- clean copper (111) surface, inhibitor layer of N,N-dimethylaniline (bound by PhNMe2 → C8H10N* + ½ H2), supercell area 1.48 nm², surface density 0.7 molecules per nm²: r2SCAN+rVV10 (remark: this layer may not form) work function 4.08 eV